DFT (PBEsol) run on calcium cobalt phosphide (CaCo2P2) (#139), (100) face, film 3.8 angstroms in thickness finished: density of states within about 0.2 eV of the Fermi energy = 0.901 states/eV per atom, maximum spin magnetic moment on a single atom = 0.000 μB